{"formula": "TaNb14Rh", "sg": "P4/mmm", "case": "neutral Nb vacancy (VNb) (site 1 of 5), pure-element reservoirs, 32-atom supercell", "xc": "SOGGA", "remark": "doubtful: it includes the strain energy of another functional's geometry", "E_f [eV]": 3.88}
{"formula": "copper indium ditelluride (CuInTe2)", "sg": "R3m", "case": "neutral In vacancy (VIn), cell size N_atoms = 28", "xc": "HSE06", "density of states within about 0.4 eV of the Fermi energy [states/eV per atom]": 0.312}